compound	space group	functional	electron effective mass [electron masses]
NaInGeO4	Pnma, No. 62	r2SCAN+rVV10	0.32
ThSiO4	I41/amd	r2SCAN+rVV10	2.40
CaPb(BO3)2	R-3, No. 148	r2SCAN meta-GGA	1.00
GaCl	C2/m, No. 12	r2SCAN+rVV10	0.54
CdCl2	Pnnm	r2SCAN+D4	0.36
ZrSnO4	P2/c, No. 13	r2SCAN+rVV10	0.89
Tl2SnCl4F2	C2/m, No. 12	r2SCAN+rVV10	0.80
CaIn2O2Cl4	C2/m	r2SCAN meta-GGA	0.47